K2CrCl5·H2O [#62] by r2SCAN+U → electrons per atom (filled shells, H 1s) 0.4, band centre from the valence band top (filled shells, H 1s) -7.52 eV, electrons per atom (filled shells, Cl 3p) 5.6, band centre from the valence band top (filled shells, Cl 3p) -1.34 eV
Rh-Pt-Ga compound Rh3PtGa4 [#139] by DFT-r2SCAN → energy of formation -0.65 eV/atom
Sc2Ru5B2As [#127] by DFT-r2SCAN → absorption of a small sphere in water (400 to 700 nm) 9.7 μm²/μm³, absorption of a small sphere in water (700 to 1350 nm) 6.8 μm²/μm³
CuMnV4O12 [C2] by r2SCAN+U → site moments (Cu) -0.69 μB, site moments (Mn) 4.00 μB
PdP2S6 [C2] by r2SCAN+rVV10 → elastic constant (C46) -0.7 GPa
Ac(CN2)Br [#11] by DFT-r2SCAN → nearest neighbours (C–N) 1.21 Å, nearest neighbours (Ac–N) 2.67 Å, nearest neighbours (Ac–Br) 3.26 Å
lanthanum cerium thorium nitride (La4CeTh3N8) [#166] by DFT-r2SCAN → nearest neighbours (Th–N) 2.53 Å, nearest neighbours (Ce–N) 2.57 Å, nearest neighbours (La–N) 2.67 Å
sodium neodymium terbium selenide (Na3NdTb2Se6) [#12] by r2SCAN+rVV10 → electron mass (along a) 0.44 m_e, electron mass (along b) 0.44 m_e, electron mass (normal to the ab plane) 0.64 m_e
TeSeO4 [#59] by r2SCAN+rVV10 → mean electron mass 1.10 m_e
strontium copper aluminum telluride (SrCuAlTe3) [#11] by r2SCAN+rVV10 → quadrupole coupling size (Cu) 8.81 MHz, highest NQR line (Cu) 4.65 MHz, field gradient Vzz (Al) -1.37 ×10²¹ V/m², field gradient's asymmetry (Al) 0.20, quadrupole coupling size (Al) 4.87 MHz, highest NQR line (Al) 1.45 MHz
Fe-Rh compound Fe4Rh [#166] by DFT-r2SCAN → wavelength (dip in reflectance) 470 nm, reflectance (dip in reflectance) 49 %
K2PbSeS [P21/m] by r2SCAN+rVV10 → hole mass (along b) 0.42 m_e, hole mass (at 6° from c) 2.8 m_e, hole mass (at 6° from the normal to the bc plane) 4.5 m_e